amorphous InGaZnO4 (cooled at 270 K/ps), O atom (bonded to 2 In and 1 Zn; 3.08 Å from the defect) at an O vacancy holding one H (charge +1; as H on metal; the missing O was bonded to 2 In and 1 Ga; nearest metals Ga at 1.5 Å, In at 2.2 Å, In at 2.7 Å, Ga at 3.5 Å and Ga at 3.6 Å)
functional: HSE06 on r2SCAN geometries
remark: such values missed their lab check; a learned potential made the glass
quadrupole coupling C_Q of ¹⁷O: 5.67 MHz